{"formula": "Ru adatom on Ru/Si-terminated Pnma Ru2Si(010)", "case": "bulk-terminated surface", "xc": "r2SCAN + transition-state theory with r2SCAN vibrations", "remark": "this method missed its lab check on pure metals' adatoms; its lowest form is Ru on Si's site plus Si adatom; may include the magnetism of the slab's underside; uses lower magnetic states in which it wasn't relaxed; this ideal face wouldn't be stable in equilibrium", "log₁₀(D⊥ / cm² s⁻¹) of the defect at 300 °C, perpendicular to [100]": -9.6, "base-10 logarithm of the surface mass-transport coefficient δD in cm³ s⁻¹ across [100] at 100 °C, stoichiometric material": -39.6, "base-10 logarithm of the surface mass-transport coefficient δD in cm³ s⁻¹ across [100] at 300 °C, stoichiometric material": -28.7, "base-10 logarithm of the surface mass-transport coefficient δD in cm³ s⁻¹ across [100] at 400 °C, stoichiometric material": -25.6}
{"formula": "elementary step Ru(CH2CHCHCH2)(CO)3* + O* → Ru(CH2CHCHCH2)(CO)2* + CO2* on Ru(0001)", "xc": "r2SCAN+rVV10//rev-vdW-DF2", "remark": "this method puts whole depositions too far uphill", "reaction energy for separately adsorbed reactants and products [eV]": 1.64}
{"formula": "gaseous CoCl2", "xc": "PBE0-D3(BJ)", "total dipole moment [D]": 0.00, "highest occupied molecular orbital (HOMO) level [eV]": -8.91, "calculated HOMO–LUMO energy gap [eV]": 5.10, "zero-point energy, E_ZPE [kJ mol⁻¹]": 6.2, "S°(298 K) [J/(mol K)]": 286}
{"formula": "the aqueous cleavage of the Si-O bond of Si(OH)3-OSiH3 (a cluster model of SiO2) by F⁻", "case": "3 further explicit waters, etchant at 1 mol/L, associative path", "xc": "ωB97M-V/SMD//B3LYP-D4", "remark": "this method missed its lab check", "reactant complex (RC) electronic energy relative to infinitely separated reactants [kJ mol⁻¹]": -64.6, "electronic energy ΔE of the first TS (formation of the silicon-fluorine bond) with the isolated reactants as zero [kJ mol⁻¹]": -46.9, "electronic energy ΔE of the addition intermediate referenced to the free reactants [kJ mol⁻¹]": -61.7, "electronic energy of the second saddle point (Si-O breaking) relative to the separated-reactant asymptote [kJ mol⁻¹]": -22.7, "Eel(product complex) − Eel(separated reactants) [kJ mol⁻¹]": -45.0}
{"formula": "hydroxylated bixbyite In2O3(111), with 3.4 bridging OH per nm²", "case": "Si atom (in C3H9Si; bonded to 3 C, and to O of the surface) of the adsorbed product of the step O-H* + SiMe3(NMe2) → O-SiMe3* + HNMe2, coverage 0.56 per nm²", "xc": "PBEsol ΔSCF on r2SCAN+rVV10 geometries", "remark": "not checked against measurements; the product may have lower forms", "Si 2p3/2 BE shift relative to gas-phase TMSDMA (Si bonded to N and 3 C) [eV]": -1.04}
{"formula": "dangling bond on a silicon atom with two Si and one O nearest neighbors, in the vicinity of the interface of the Si(001)/SiO2/HfO2 stack", "case": "depth 0.5 Å in the Si, lower (001) face against SiO2, interface 4", "xc": "TASK", "remark": "one site in one model; one charge is only metastable; the same calculation in HSE06 failed its lab check", "thermodynamic transition level ε(+1/0) relative to the Si valence band maximum [eV]": -0.19}
{"formula": "Ti5 cluster adsorbed on clean GaN(10-10)", "case": "most stable isomer not lying flat on the surface", "xc": "r2SCAN+rVV10", "shortest Ti-Ti internuclear distance in the cluster [Å]": 2.60, "shortest distance to a surface N atom [Å]": 2.15, "total Bader charge of the cluster [e]": 4.08, "net spin magnetization of the cluster by Hirshfeld partitioning [μ_B]": 1.9, "adhesion energy relative to the free cluster frozen in its supported geometry (positive = bound) [eV]": 12.90}
{"formula": "Ir", "sg": "No. 225", "case": "vacancy-trapped boron, boron with 5 Ir in its first coordination shell", "xc": "DFT (r2SCAN)", "B vibrational energy ħω (lowest of three modes, frozen host lattice) [meV]": 37, "energy quantum of the second-highest of the three localised boron vibrations with the host held fixed [meV]": 82, "ħω_max of the three B modes (fixed host) [meV]": 82}
{"formula": "the reaction CHNH2* → NH2* + CH* on Rh(111)", "xc": "rev-vdW-DF2", "C-N bond length in the transition state (breaking bond) [Å]": 2.11, "magnitude of the imaginary frequency at the transition state in the rigid-slab approximation [1/cm]": 483, "q_Bader(ads) at the TS [e]": -0.34, "zero-point vibrational energy correction to the forward reaction barrier [eV]": -0.12}
{"formula": "amorphous form of InGaZnO4", "case": "Ga atom (bonded to 4 O; 3.48 Å from the defect) at an O vacancy (charge 0; the missing O was bonded to 3 In and 1 Ga; nearest metals In at 1.7 Å, In at 2.2 Å, Ga at 2.2 Å, In at 2.3 Å and Ga at 3.5 Å)", "xc": "DFT (r2SCAN)", "remark": "not checked against measurements; a learned potential made the glass; it may ionize in a larger cell; with the core hole its sign may differ", "initial-state Ga 1s core-level binding energy shift relative to the Ga average in the defect-free film [eV]": -0.03, "Ga 1s BE shift (initial state only, same atom, defective minus pristine) [eV]": 0.14}
{"formula": "O-vacancy defect near the interface of an amorphous HfO2 film on amorphous InGa3Zn2O8", "case": "site with 1 Ga and 3 In neighbors in amorphous InGa3Zn2O8, 4.0 Å away from interface 2", "xc": "hybrid DFT (HSE06)", "remark": "one site in one model", "total spin magnetisation in charge state 0 [μ_B]": 0.00, "nearest In–In spacing across the vacancy for q = 0 [Å]": 3.04}
{"formula": "SiH2I_ads → SiHI_ads + H_ads on silicon-terminated TaSi2(10-12)", "xc": "harmonic transition-state theory on optB88-vdW//rev-vdW-DF2", "remark": "the same calculation in rev-vdW-DF2 missed its lab check on barriers", "log10 k_fwd (s⁻¹) at 200 °C": 11.2, "log10 k_fwd (s⁻¹) at 300 °C": 11.5, "log10 k_fwd (s⁻¹) at 400 °C": 11.8, "log10 of the site-normalized backward rate constant in s⁻¹ at unit coverages, 300 °C": 9.6}
{"formula": "H2O2/Si(100)-(2×1) with OH and H on opposite ends of each dimer and every OH on the same side of the row", "case": "not dissociated, surface concentration 0.85E14 cm-2", "xc": "r2SCAN+rVV10", "remark": "at best metastable, as a reacted form is lower in r2SCAN+rVV10", "d_min(H···O) of O-H···O hydrogen bonds, adsorbate H to acceptor [Å]": 1.69, "largest O-H bond length change upon adsorption [Å]": 0.024, "largest adsorption-induced change in O-O bond length [Å]": 0.003}
{"formula": "surface dissociation step HN(CH3)2* + * → N(CH3)2* + H* on Al/Co-terminated CoAl(110)", "xc": "rev-vdW-DF2", "remark": "this method missed its lab check", "activation energy from the adsorbed reactant [eV]": 0.95, "apparent activation energy relative to the gas-phase reactant [eV]": -0.14}
{"formula": "gaseous TiO(OH)⁺", "case": "singlet, cation of: hydroxooxotitanium", "xc": "ωB97X-D3(BJ)", "charge on the Ti atom from Hirshfeld population analysis (HPA) [e]": 1.28, "net Hirshfeld charge on the single-atom oxygen ligand of the central titanium [e]": -0.26, "Hirshfeld charge on the OH ligand [e]": -0.03}
{"formula": "gaseous SnF4(CO)", "case": "name: carbonyltetrafluorotin", "xc": "B2GP-PLYP-D3(BJ)//ωB97X-D3(BJ)", "remark": "not checked against measurements; DFT may falsely share the charge between the ion's pieces", "adiabatic ionization energy (AIE) with the cation as a loose complex of fragments [eV]": 12.33}